Calculated properties

Ga2In4As3Sb3 [Pm, monoclinic], neutral Sb vacancy (next to 2 Ga and 2 In), 24-atom cell, from the pure elements
functional: DFT (PBEsol)
E_f: 1.9 eV

AlTa [P63/mmc, hexagonal], neutral Ta on the Al site, 36-atom cell, Ta-rich
functional: PET-OMAD-S (machine-learned potential)
E_f: 0.5 eV

PdHf2 [Fd-3m, cubic], neutral interstitial N atom, 24-atom cell, Hf-rich
functional: vdW-DF
remark: doubtful: it includes the strain energy of another functional's geometry
E_f: -4.4 eV

Mg2TeO5 [C2/c], neutral Mg-on-Te antisite, 48-atom cell, from the pure elements
functional: PET-OMat-S (machine-learned potential)
E_f: 3.4 eV

WUB4 [Cmmm, orthorhombic], neutral interstitial O atom, 24-atom cell, from the pure elements
functional: DFT (PBEsol)
E_f: -0.2 eV

PuRu2 [Fd-3m], neutral Ru vacancy, 24-atom cell, Ru-rich
functional: DFT (PBEsol)
E_f: 1.4 eV

TiTa2C3 [P-3m1, trigonal], neutral Ta on the Ti site, 48-atom cell, from the pure elements
functional: DFT (PBEsol)
E_f: 0.3 eV

In6Au4Ba [P-6m2, hexagonal], neutral interstitial H atom, 33-atom cell, from the pure elements
functional: SOGGA
remark: doubtful: it includes the strain energy of another functional's geometry
E_f: 0.3 eV

Ca2MnPt4Ga3 [P-4m2], neutral Ga-on-Pt antisite (site 1 of 3), 30-atom cell, from the pure elements
functional: DFT (PBEsol)
E_f: 1.4 eV

VMnRbBr6 [P312, trigonal], neutral vanadium interstitial, 27-atom cell, from the pure elements
functional: DFT (PBEsol)
E_f: -0.2 eV

ZrTeS4, neutral Zr on the Te site in a sheet, 36-atom cell, from the pure elements
functional: r²SCAN+D3(BJ)
E_f: -5.6 eV

HgCd4SSe4 [Imm2, orthorhombic], neutral Se vacancy (site 3 of 4), 30-atom cell, from the pure elements
functional: DFT (r2SCAN)
E_f: 3.0 eV

GaIn2Sb3 [P21, monoclinic], neutral In vacancy (site 2 of 2), 24-atom cell, from the pure elements
functional: MACE-MPA-0 (machine-learned potential)
E_f: 1.5 eV

Zn5MgS4Se2 [Cm, monoclinic], neutral interstitial Cu atom, 24-atom cell, from the pure elements
functional: DFT (r2SCAN)
E_f: 3.0 eV

W4VTiN6 [Pm, monoclinic], neutral interstitial C atom, 24-atom cell, from the pure elements
functional: PET-OMat-S (machine-learned potential)
E_f: 4.9 eV

AlAuHf [P-6m2, hexagonal], neutral Hf vacancy, 36-atom cell, from the pure elements
functional: DFT (r2SCAN)
E_f: 2.6 eV